First-principles data

Ni3AuSi6 (space group R-3m), neutral Au vacancy, Au-rich by r²SCAN => ΔE_f without atomic relaxation 1.34 eV, ΔM_tot 0.0 μ_B